Computed values

crystal & case & theory & remark & 1σ scatter in ΔE$_{B}$(Ga 2p) over 18 sites where the atom is Ga [eV] & 1σ scatter in ΔE$_{B}$(In 3d) over 13 sites where the atom is In [eV] \\
\hline
InGaZnO$_{4}$ (amorphous) & nearest metal to an H on metal at an O vacancy holding one H (charge -1; with two electrons trapped on metals) & r2SCAN ΔSCF & not checked against measurements; a learned potential made the glass; most sites may ionize in a larger cell; some sites include a lasting rearrangement of the glass; most sites are probably less stable than at charge +1 & 0.20 & 0.24 \\